First-principles data

We ran r²SCAN+rVV10 on the rubidium rhodium chloride Rb3RhCl7 [P4/mbm] and found that its formation energy is -1.63 eV/atom.

When Mg$_3$Zr [Pm$\bar{3}$m, no. 221] is calculated with DFT (r2SCAN), the absorption of a small sphere in water (400 to 700 nm) is 16 μm²/μm³ and the absorption of a small sphere in water (700 to 1350 nm) is 6.8 μm²/μm³.

When RbUO$_3$I [P2$_1$/m, no. 11] is calculated with r²SCAN+rVV10 shifted to the HSE06 gap, the refractive index at long wavelengths is 2.01, the electronic permittivity is 4.05, the refractive index at 589 nm is 2.14, the birefringence at long wavelengths is 0.149, the birefringence at 589 nm is 0.294 and the onset of direct absorption at 1 per μm is 2.70 eV.

We ran r²SCAN+rVV10 on Mg(H$_2$PO$_2$)$_2$·6H$_2$O [P4$_2$/nmc, no. 137] and found that its electron density of states mass is 2.1 m_e, its effective density of conduction states at 300 K is 7.4e+19 per cm³, its distance to the next conduction band is 0.00 eV, its hole mass is 6.2 m_e, its hole density of states mass is 7.2 m_e and its effective density of valence states at 300 K is 4.8e+20 per cm³.

When Cs$_2$PdH$_2$ [I4/mmm, no. 139] is calculated with r²SCAN+SOC, the valence spin splitting is 0.00 meV, the valence spin splitting coefficient α is 0.00 eV Å, the conduction spin splitting is 0.00 meV and the conduction spin splitting coefficient α is 0.00 eV Å.

When CeY$_3$Ru$_3$ [R3m, no. 160] is calculated with DFT (r2SCAN), the states at the Fermi level per eV per atom of its element (Ce 5d) is 0.36, the states at the Fermi level per eV per atom of its element (Ce 4f) is 0.37, the states at the Fermi level per eV per atom of its element (Y 4d) is 0.43 and the states at the Fermi level per eV per atom of its element (Ru 4d) is 0.30.

We ran DFT (r2SCAN) on Mn$_4$Zn$_2$CN [P$\bar{3}$m1, no. 164] and found that its magnetic moment is 0.00 μB/atom.

When Li$_2$CrO$_4$·2H$_2$O [P2$_1$2$_1$2$_1$, no. 19] is calculated with DFT (r2SCAN), the electron density of states mass is 16 m_e, the effective density of conduction states at 300 K is 1.6e+21 per cm³, the distance to the next conduction band is 0.00 eV, the hole mass is 34 m_e, the hole density of states mass is 22 m_e and the effective density of valence states at 300 K is 2.6e+21 per cm³.

We ran r²SCAN+rVV10 on BaAlBrCl$_4$ [C2/m, no. 12] and found that its electrons per atom (filled shells, Ba 5p) is 6.0, its band centre from the valence band top (filled shells, Ba 5p) is -11.55 eV, its electrons per atom (filled shells, Al 3p) is 1.4, its electrons per atom (filled shells, Br 4p) is 5.8, its band centre from the valence band top (filled shells, Br 4p) is -0.39 eV and its electrons per atom (filled shells, Cl 3p) is 5.5.

We ran DFT (r2SCAN) on Rb2PdF6 [P63mc] and found that its formation energy is -2.34 eV/atom.

When Sc2RuPt [P4/mmm] is calculated with DFT (r2SCAN), the reflectance (450 nm) is 39 %, the reflectance (550 nm) is 42 %, the reflectance (633 nm) is 54 % and the reflectance (650 nm) is 56 %.

We ran DFT (r2SCAN) on TiNiZnAl [F-43m] and found that its mean Bader basin volume (Ti) is 10.2 Å³, its mean Bader basin volume (Ni) is 18.1 Å³, its mean Bader basin volume (Zn) is 16.7 Å³ and its mean Bader basin volume (Al) is 8.8 Å³.

When Hf$_4$InC$_2$Se [P$\bar{6}$m2, no. 187] is calculated with DFT (r2SCAN), the states at Fermi level with spin-orbit coupling is 0.16 per eV per atom.

We ran DFT (r2SCAN) on AgPd$_2$F$_6$ [C2/m, no. 12] and found that its hole mass (at 7° from the normal to the bc plane) is 1.9 m_e, its hole mass (at 7° from c) is 4.9 m_e and its hole mass (along b) is 5.3 m_e.

When BaMg$_2$Ag$_2$Ga$_2$ [R$\bar{3}$m, no. 166] is calculated with DFT (r2SCAN), the shear modulus is 20.1 GPa, the Young's modulus is 53.0 GPa, the Poisson ratio is 0.32, the density is 5.51 g/cm³, the hydrostatic bulk modulus is 47.7 GPa and the universal anisotropy index is 3.3.

When ZnCoCm2O6 [R-3] is calculated with r²SCAN+U, the sizes of spin moments (with spin-orbit coupling, Co) is 1.13 μB and the sizes of spin moments (with spin-orbit coupling, Cm) is 6.19 μB.

When Ti$_5$Ir$_6$In [Cmmm, no. 65] is calculated with DFT (r2SCAN), the states at the Fermi level per eV per atom of its element (Ti 3d) is 0.87, the states at the Fermi level per eV per atom of its element (Ir 5d) is 0.27, the states at the Fermi level per eV per atom of its element (In 5s) is 0.044 and the states at the Fermi level per eV per atom of its element (In 5p) is 0.18.

When Ba$_2$PdZn$_7$ [P$\bar{4}$m2, no. 115] is calculated with DFT (r2SCAN), the states at the Fermi level is 0.59 per eV per atom.

When MnAu$_4$ [Immm, no. 71] is calculated with DFT (r2SCAN), the mean Bader charge (Mn) is 1.07 e and the mean Bader charge (Au) is -0.27 e.

We ran DFT (r2SCAN) on Gd$_7$O$_{12}$ [R$\bar{3}$, no. 148] and found that its log moment slope with log volume is 0.13 and its hydrostatic bulk modulus is 138 GPa.

When ordered Sr$_{0.25}$Ca$_{0.75}$Zn [P4/mmm, no. 123] is calculated with DFT (r2SCAN), the reflectance (450 nm) is 59 %, the reflectance (550 nm) is 59 %, the reflectance (633 nm) is 49 % and the reflectance (650 nm) is 48 %.

When BaCeO$_2$Cl [P4mm, no. 99] is calculated with r²SCAN+U, the electron density of states mass is 0.42 m_e, the effective density of conduction states at 300 K is 6.8e+18 per cm³, the distance to the next conduction band of its spin is 1.17 eV, the distance to the conduction bottom of the other spin is 0.12 eV, the hole density of states mass is 25 m_e and the effective density of valence states at 300 K is 3.2e+21 per cm³.

We ran hybrid DFT (HSE06) on CsSeS2 [C2/c] and found that its computed band gap is 0.00 eV.

When cubic CuRh$_2$O$_4$ is calculated with r²SCAN+U, the highest NQR line (O) is 0.113 MHz.